(101̄0) Hg3 Li1 surface [P6₃/mmc], LiHg-terminated, with 2 Hg beneath | r2SCAN | tensile surface stress averaged over directions: 0.3 N/m
Sc3Ir4Zn [P4/mmm], (100) surface, ending in half a plane of Ir over Sc3Zn | r2SCAN | tensile surface stress averaged over directions: 1.1 N/m
(201) Eu1 Mo2 O8 Tl1 surface [P4/nnc], terminated by O (out of Mo₂O₂), with Tl (out of TlEu), O, half a layer of Mo₂O₂, O, O, Eu (out of TlEu), O, O, O, Mo₂O (out of Mo₂O₂) and O beneath | r2SCAN | tensile surface stress averaged over directions: 0.9 N/m
(101) B4 Ru4 Y1 surface [I4₁/acd], B-terminated, with Ru beneath | r2SCAN | tensile surface stress averaged over directions: 1.4 N/m
(110) Al20 Cr2 Y1 surface [Fd3̄m], terminated by half a layer of CrAl, with 2 Al beneath | r2SCAN | tensile surface stress averaged over directions: 2.4 N/m
(101̄0) Mn1 Ni1 P1 surface [P6̄2m], Mn-terminated, with P beneath | r2SCAN | tensile surface stress averaged over directions: 1.9 N/m
(111) Fe1 Si1 surface [Pm3̄m], terminated by half a layer of Fe, with Si beneath | r2SCAN | tensile surface stress averaged over directions: 3.0 N/m
(211) Ge2 Mg4 Sr1 surface [P4₂/mnm], Mg-terminated, with MgGe beneath | r2SCAN | tensile surface stress averaged over directions: 0.8 N/m
(105) Cu1 P2 Sm1 surface [I4/mmm], terminated by half a layer of P, with Cu beneath | r2SCAN | tensile surface stress averaged over directions: 0.4 N/m
Dy2Mo3Si4 [P21/c], (010) surface, ending in DyMo over Si | r2SCAN | tensile surface stress averaged over directions: 2.1 N/m
(110) Al8 Er1 Mn4 surface [I4/mmm], terminated by half a layer of Mn, with 2 Al beneath | r2SCAN | tensile surface stress averaged over directions: 1.0 N/m
(111) Ba2 Ca1 Ir1 O6 surface [Fm3̄m], terminated by half a layer of Ca, with Ba beneath | r2SCAN | tensile surface stress averaged over directions: 0.8 N/m
(111) L21 Pd₂TiAl surface, terminated by half a layer of Al, with Pd beneath | r2SCAN | tensile surface stress averaged over directions: 1.5 N/m
(118) Ba1 P1 Pd2 Sb1 surface [I4/mmm], Ba-terminated, with Pd beneath | r2SCAN | tensile surface stress averaged over directions: 0.5 N/m
(001) Co4 Fe3 Si1 surface [I4/mmm], terminated by half a layer of FeSi, with 2 Co beneath | r2SCAN | tensile surface stress averaged over directions: 2.7 N/m
Ho2Au2Sn [P42/mnm], (001) surface, ending in half a plane of Sn over Au | r2SCAN | tensile surface stress averaged over directions: 0.7 N/m
Ni6ZnAl8 [R-3], (11-26) surface, ending in Ni6ZnAl8 over Ni6ZnAl8 | r2SCAN | tensile surface stress averaged over directions: 1.0 N/m
(101) Bi1 Hf2 In1 Pd2 surface [I4̄2d], terminated by half a layer of Pd, with HfBi, Pd and HfIn beneath | r2SCAN | tensile surface stress averaged over directions: 1.5 N/m
BaAg2As2 [I4/mmm], (101) surface, ending in half a plane of Ba over Ag | r2SCAN | tensile surface stress averaged over directions: 0.7 N/m
(101) Ga1 H5 Sr1 surface [Pnma], terminated by half a layer of H, with 2 H, GaH, half a layer of H and Ga beneath | r2SCAN | tensile surface stress averaged over directions: 0.5 N/m
(221) Au2 Ba8 Pt1 surface [C2/m], Au-terminated, with Ba beneath | r2SCAN | tensile surface stress averaged over directions: 0.3 N/m
CaZn2Al2 [I4/mmm], (001) surface, ending in half a plane of Ca over Zn | r2SCAN | tensile surface stress averaged over directions: -0.4 N/m
(100) B2 Cr3 surface [P4/mbm], terminated by half a layer of Cr, with B beneath | r2SCAN | tensile surface stress averaged over directions: 2.2 N/m
Sc8C2N3 [C2/m], (001) surface, ending in half a plane of N over 3 Sc | r2SCAN | tensile surface stress averaged over directions: -0.7 N/m
AgMgSn2Te4 [P2/m], (100) surface, ending in half a plane of Sn over 2 Te | r²SCAN+rVV10 | tensile surface stress averaged over directions: 0.4 N/m
(101) Al1 Au1 La1 surface [Pnma], La-terminated, with LaAu beneath | r2SCAN | tensile surface stress averaged over directions: 1.1 N/m
(110) Cd1 Hg2 S3 surface [Cmc2₁], HgCdS₂-terminated, with Hg₂S₂ beneath | r²SCAN+rVV10 | tensile surface stress averaged over directions: 0.2 N/m
(107) Bi4 Pd4 Sr3 surface [Immm], Pd-terminated, with Pd and 2 Bi beneath | r²SCAN+rVV10 | tensile surface stress averaged over directions: 0.6 N/m
(010) Nb1 P1 Se1 surface [Immm], P-terminated, with Nb₂Se₂ beneath | r2SCAN | tensile surface stress averaged over directions: 2.9 N/m
(101̄0) Rh1 Sn1 Y1 surface [P6̄2m], Y-terminated, with Rh beneath | r2SCAN | tensile surface stress averaged over directions: 1.4 N/m
(101) Ba1 F1 P1 Zn1 surface [P4/nmm], P-terminated, with ZnF beneath | r2SCAN | tensile surface stress averaged over directions: 0.7 N/m
(211) Ga2 Ni6 Y3 surface [Im3̄m], terminated by half a layer of Ga, with Y beneath | r2SCAN | tensile surface stress averaged over directions: 0.9 N/m